compound  symmetry  expt.  functional  remark  result
GaAs0.375Sb0.625/In0.5Ga0.5As interface, strained to GaAs0.375Sb0.625 (001)  -  -  HSE06+SOC  -  electron barrier from the first layer into the second -0.471 eV; hole barrier from the first layer into the second 0.406 eV; calculated first layer's gap 0.616 eV; calculated second layer's gap 0.551 eV
F-43m GaN(100) on F-43m NbRuSb(100), fit 2  -  -  r2SCAN+rVV10  -  work of separation 3.85 J/m²; shortest distance across 2.00 Å; interface dipole 1.22 eV
P-3m1 Zr5Te6(11-20) on Pm-3m Ca3BiN(110)  -  -  r2SCAN+rVV10  -  shortest distance across 1.88 Å; interface dipole 2.37 eV
dicalcium stannide (100) on top of barium telluride (100)  -  -  r2SCAN+rVV10  -  work of separation 0.875 J/m²; shortest distance across 2.98 Å; interface dipole -0.451 eV
c-BN (110) on top of cubic carbon (110)  -  -  r2SCAN+rVV10  -  shortest distance across 1.52 Å
silver (110) on top of potassium bismuth sulfide (10-14)  -  -  r2SCAN+rVV10  -  shortest distance across 2.55 Å; interface dipole 0.800 eV
barium titanate/strontium titanate interface, strained to BaTiO3 (001)  -  the interface of SrTiO3 with BaTiO3: valence band offset 0 eV (in size)  a dielectric-dependent hybrid+SOC  -  hole barrier from the first layer into the second 0.0160 eV; calculated first layer's gap 3.19 eV; calculated second layer's gap 3.37 eV
film of silver (111) on bismuth oxide (−101)  -  -  r2SCAN+rVV10  this method failed a lab check: a work of adhesion's change between two substrates  work of separation 0.640 J/m²; work of adhesion (at most twice the metal's surface energy) 0.637 J/m²; contact angle 119 degrees
TiW (110) [bcc (110)] on top of silver molybdate (110)  -  -  r2SCAN+rVV10  this method failed a lab check: work of separation  work of separation 3.84 J/m²
lanthanum scandate (001) on top of germanium (110), coincidence cell 2  -  -  r2SCAN+rVV10 with HSE06 band edges  -  valence offset (film less substrate) -3.87 eV; conduction offset (film less substrate) 1.30 eV
erbium (0001) on top of strontium sulfide (100)  -  -  r2SCAN+rVV10  this method failed a lab check: work of separation  work of separation 1.05 J/m²
ScSe2  C2/m  -  DD-RSH-CAM with spin-orbit coupling  -  calculated band gap 1.05 eV
Cd(0001) on Mo2N(100) (anti-anatase structure)  -  -  r2SCAN+rVV10  -  work of separation 1.88 J/m²; work of adhesion (at most twice the metal's surface energy) 0.919 J/m²; contact angle 0 degrees; spacing 2.60 Å
palladium ditelluride (0001) on top of platinum(II) sulfide (101)  -  -  r2SCAN+rVV10  -  shortest distance across 2.59 Å; interface dipole -0.420 eV
rubidium auride (110) on top of tin dioxide (100)  -  -  r2SCAN+rVV10 with HSE06 band edges  -  valence offset (film less substrate) 3.14 eV; conduction offset (film less substrate) 0.471 eV
Y2Sn  Pnma  -  DFT (r2SCAN)  -  volume 28.4 Å³ per atom
lanthanum yttrium oxide (100) on top of dysprosium oxide (110)  -  -  r2SCAN+rVV10  -  work of separation 1.46 J/m²; shortest distance across 2.13 Å; interface dipole 0.655 eV
beryllium selenide (110) on top of scandium oxide (110)  -  -  r2SCAN+rVV10  -  work of separation 1.74 J/m²; shortest distance across 1.56 Å; interface dipole 2.99 eV
rhenium–Cd2SeTe (001) interface  -  -  r2SCAN with HSE06 band edges  this method failed a lab check: a barrier's change between two contacts on one III–V crystal; this method failed a lab check: a barrier's change between two nitrides or other such compounds on Si or Ge  electron barrier 0.296 eV; hole barrier 0.801 eV
Cmcm NaAlF4(010) on Ia-3 In2O3(110)  -  -  r2SCAN+rVV10 with HSE06 band edges  -  valence offset (film less substrate) -3.32 eV; conduction offset (film less substrate) 3.37 eV
Ba2CuO3  Immm  -  DFT (r2SCAN)  -  density 6.27 g/cm³; energy above competing phases -25 meV/atom; cohesive energy 4.92 eV/atom
P63/mmc PtSn(10-11) on P63/mmc PdTe(10-11), fit 2  -  -  r2SCAN+rVV10  -  work of separation 2.20 J/m²; shortest distance across 2.73 Å; contact potential -0.108 eV
film of tantalum phosphide (103) on KSmS2 (10-11)  -  -  r2SCAN+rVV10 with HSE06 band edges  this method failed a lab check: a barrier's change between two metals on one substrate; 4f levels left out  electron barrier 1.04 eV; hole barrier 2.06 eV
Pnnm Zr2Se(100) on P4/n SrBr2(110)  -  -  r2SCAN+rVV10 with HSE06 band edges  this method failed a lab check: a barrier's change between two metals on one substrate  electron barrier 1.31 eV; hole barrier 4.20 eV
erbium (0001) on top of LaMg3 (111)  -  -  r2SCAN+rVV10  -  work of separation 2.04 J/m²; shortest distance across 2.99 Å; contact potential -0.296 eV
ErMg (111) on top of ThCu2P2 (0001)  -  -  r2SCAN+rVV10  this method failed a lab check: work of separation  work of separation 2.12 J/m²
single-layer zirconium nitride chloride/copper (100) interface  -  -  r2SCAN+rVV10  -  unrelaxed work of separation 0.441 J/m²; spacing 2.76 Å; work function of the contact 4.62 eV; change of vacuum level on adding the sheet 0.0859 eV
BN on BiOBr  -  -  r2SCAN+rVV10  -  binding energy 13.4 meV/Å²; spacing 3.43 Å; interface dipole -0.0582 eV
cuprous oxide (110) on top of CaIn2P2 (10-10)  -  -  r2SCAN+rVV10 with HSE06 band edges  -  valence offset (film less substrate) -1.47 eV; conduction offset (film less substrate) -0.663 eV
P63/mmc BaAgP(0001) on R3m InSe(0001)  -  -  r2SCAN+rVV10  -  work of separation 0.431 J/m²; shortest distance across 3.29 Å; interface dipole -2.58 eV
ZnS0.5Se0.5/Zn0.5Mg0.5S on ZnS0.5Se0.5(001)  -  -  HSE06+SOC  -  electron barrier from the first layer into the second 0.234 eV; hole barrier from the first layer into the second 0.876 eV; calculated first layer's gap 2.77 eV; calculated second layer's gap 3.88 eV
aluminum (111) on top of Zr2N2S (0001)  -  -  r2SCAN+rVV10  this method failed a lab check: work of separation  work of separation 1.27 J/m²